With DFT-r2SCAN, we obtain for the (0001) surface plane of AlN [P6$_3$mc] (wurtzite, 19.9 Å slab cut with steps, surface cell a = 6.21 Å, b = 6.21 Å, angle 60°) (remark: may depend on the slab's thickness) a workfunction (the lower of its 2 distinct values) of 2.9 eV and a workfunction (the higher of its 2 distinct values) of 5.4 eV. Calculations on (111) cleavage through a layer of substitutional Al on Si sites in CoSi$_2$ [Fm$\bar{3}$m] (fluorite prototype, 2.05 Al/nm² or 1 per 4 primitive cells in the plane, uncharged cell, cleavage between planes with d = 1.53 Å, Si outermost on both fracture surfaces, Al on the surface once the cleaved slab is relaxed) with DFT-r2SCAN yield a workfunction (of the face with Al) of 4.9 eV.